Computed values

| Crystal | Symmetry | System | Theory | Remark | Result |
|---|---|---|---|---|---|
| (10-10) Ti3Pd3Ge2Si surface | P-62m, No. 189 | 11.3 Å thick layer | DFT (PBEsol) | - | WF 3.8 eV |
| LiFeSnPbO6 | R3, No. 146 | - | DFT (PBEsol) | - | formation energy from the elements -1.5 eV/atom |
| L21 MnFe2Si | - | Re replacing Mn, 1-in-8 replacement | BEEF-vdW | doubtful: it includes the strain energy of another functional's geometry | substitution energy E_sub 1.1 eV |
| LiCa2NTe | C2/m, No. 12 | - | hybrid DFT (HSE06) | - | theoretical band gap 1.3 eV |